Simulation summary

| Crystal | Space group | Case | Method | Theoretical bandgap energy [eV] | experiment |
|---|---|---|---|---|---|
| Fe5Ga2Si | I4/mmm | - | r2SCAN | 0.00 | - |
| Pt5Ag7 | P-3m1 | - | r²SCAN+D4 | 0.00 | - |
| Ti5Sn2 | R-3m | spin-restricted | r2SCAN | 0.00 | - |
| MgTa4VO12 | P1 | - | r²SCAN+U | 1.01 | - |
| CaAg2SnS4 | P-42m | - | HSE06 | 1.80 | - |
| ordered Mg0.5Cd0.5O | R-3m | - | HSE06 | 2.96 | - |
| hexagonal InGaO3 | P63/mmc | - | B3LYP | 3.38 | InGaO3 (β-Ga2O3 type, C2/m): band gap = 3.3 eV (approximate) |
| BaLu2O4 | Pnma | - | HSE06 | 4.69 | - |
| Ga2SiTe | I-42d | - | G0W0 with spin-orbit coupling | 1.44 | - |
| orthorhombic Cu2ZnSiSe4 | - | - | DD-RSH-CAM with spin-orbit coupling | 2.17 | band gap = 2.2 eV (wurtz-stannite, 300 K, indirect) |
| SrBiVO5 | P-1 | - | r2SCAN | 3.17 | - |
| Ag2MgSnTe4 | I-42m | - | HSE06 | 0.82 | - |